Computed values

a-Si-S-Se-Ge (25 at.% S, 24 at.% Se and 23 at.% Ge, balance Si)
functional: r2SCAN with HSE06's shift
remark: a learned potential made the glass; this method failed a lab check: Tauc gap, between like materials
computed Tauc band gap: 1.40 eV

amorphous tantalum titanium bismuth oxide (Ti/(Ta+Ti+Bi) = 0.35, Bi/(Ta+Ti+Bi) = 0.15)
functional: r2SCAN with HSE06's shift
remark: a learned potential made the glass
computed Tauc band gap: 4.15 eV
refractive index at 633 nm: 2.271

a-Se-As-S (15 at.% As and 12 at.% S, balance Se)
functional: r2SCAN with HSE06's shift
remark: a learned potential made the glass; this method failed a lab check: Tauc gap, between like materials
computed Tauc band gap: 1.49 eV

a-SiYON (28.6 at.% Si, 11.7 at.% Y, 29.9 at.% O and 29.9 at.% N)
functional: r2SCAN with HSE06's shift
remark: a learned potential made the glass
computed Tauc band gap: 4.61 eV
refractive index at 633 nm: 1.923

a-Se-As (31 at.% As, balance Se)
functional: r2SCAN with HSE06's shift
remark: a learned potential made the glass; this method failed a lab check: Tauc gap, between like materials
computed Tauc band gap: 1.56 eV

amorphous Ge34S40Te26
functional: r2SCAN with HSE06's shift
remark: a learned potential made the glass; this method failed a lab check: Tauc gap, between like materials
computed Tauc band gap: 1.06 eV

a-HfLuSiON (33.2 at.% Hf, 3.5 at.% Lu, 2.3 at.% Si, 30.5 at.% O and 30.5 at.% N)
functional: r2SCAN with HSE06's shift
remark: a learned potential made the glass
computed Tauc band gap: 3.15 eV
refractive index at 633 nm: 2.438

amorphous boron silicon oxide (Si/(B+Si) = 0.5)
functional: r2SCAN with HSE06's shift
remark: a learned potential made the glass
computed Tauc band gap: 8.16 eV
refractive index at 633 nm: 1.462

a-Se-Ga-As (30 at.% Ga and 15 at.% As, balance Se)
functional: r2SCAN with HSE06's shift
remark: a learned potential made the glass; this method failed a lab check: Tauc gap, between like materials
computed Tauc band gap: 1.61 eV

amorphous Ge50Sb13Si7S30
functional: r2SCAN with HSE06's shift
remark: a learned potential made the glass; this method failed a lab check: Tauc gap, between like materials
computed Tauc band gap: 0.696 eV

amorphous Ge11Sn9Te80
functional: r2SCAN with HSE06's shift
remark: a learned potential made the glass; this method failed a lab check: Tauc gap, between like materials
computed Tauc band gap: 0.303 eV

a-SiBMgON (19.4 at.% Si, 10.9 at.% B, 10.1 at.% Mg, 47.6 at.% O and 11.9 at.% N)
functional: r2SCAN with HSE06's shift
remark: a learned potential made the glass
computed Tauc band gap: 6.07 eV
refractive index at 633 nm: 1.609

a-SiON (34.7 at.% Si, 56.8 at.% O and 8.5 at.% N)
functional: r2SCAN with HSE06's shift
remark: a learned potential made the glass
computed Tauc band gap: 6.22 eV
refractive index at 633 nm: 1.548

a-Te-Ge-As-Sb (40 at.% Ge, 10 at.% As and 5 at.% Sb, balance Te)
functional: r2SCAN with HSE06's shift
remark: a learned potential made the glass; this method failed a lab check: Tauc gap, between like materials
computed Tauc band gap: 0.356 eV

amorphous Si74Ca14Mg7Al5 oxynitride with 74% N
functional: r2SCAN with HSE06's shift
remark: a learned potential made the glass
computed Tauc band gap: 4.78 eV
refractive index at 633 nm: 1.945

a-Te-Ge-Se-Sb (21 at.% Ge, 19 at.% Se and 15 at.% Sb, balance Te)
functional: r2SCAN with HSE06's shift
remark: a learned potential made the glass; this method failed a lab check: Tauc gap, between like materials
computed Tauc band gap: 0.777 eV

a-As-Te-Ge (32 at.% Te and 27 at.% Ge, balance As)
functional: r2SCAN with HSE06's shift
remark: a learned potential made the glass; this method failed a lab check: Tauc gap, between like materials
computed Tauc band gap: 0.565 eV

amorphous tantalum bismuth lanthanum silicon oxide (Bi/(Ta+Bi+La+Si) = 0.28, La/(Ta+Bi+La+Si) = 0.11, Si/(Ta+Bi+La+Si) = 0.11)
functional: r2SCAN with HSE06's shift
remark: a learned potential made the glass
computed Tauc band gap: 4.23 eV
refractive index at 633 nm: 2.103

a-Zr-Ti-O (cation ratio Zr:Ti = 67:33)
functional: r2SCAN with HSE06's shift
remark: a learned potential made the glass
computed Tauc band gap: 4.30 eV
refractive index at 633 nm: 2.260

a-HfMgAlON (21.8 at.% Hf, 11.3 at.% Mg, 10.5 at.% Al, 28.2 at.% O and 28.2 at.% N)
functional: r2SCAN with HSE06's shift
remark: a learned potential made the glass
computed Tauc band gap: 3.43 eV
refractive index at 633 nm: 2.237

amorphous La50Nb42Zr8 oxide
functional: r2SCAN with HSE06's shift
remark: a learned potential made the glass
computed Tauc band gap: 4.64 eV
refractive index at 633 nm: 2.115

a-Se-Ge-Te (25 at.% Ge and 20 at.% Te, balance Se)
functional: r2SCAN with HSE06's shift
remark: a learned potential made the glass; this method failed a lab check: Tauc gap, between like materials
computed Tauc band gap: 1.34 eV

amorphous silicon aluminum boron oxide (Al/(Si+Al+B) = 0.15, B/(Si+Al+B) = 0.15)
functional: r2SCAN with HSE06's shift
remark: a learned potential made the glass
computed Tauc band gap: 7.28 eV
refractive index at 633 nm: 1.476

amorphous Si55B45 oxynitride with 20% N
functional: r2SCAN with HSE06's shift
remark: a learned potential made the glass
computed Tauc band gap: 6.17 eV
refractive index at 633 nm: 1.534